Simulation summary

## Li2EuGeSe4 (I-42m)
r2SCAN+U, with Eu²⁺ and U = 5 eV results
position of the lowest empty 4f level by r2SCAN+U: 10.0 eV
position of the highest filled 4f level by r2SCAN+U: -0.4 eV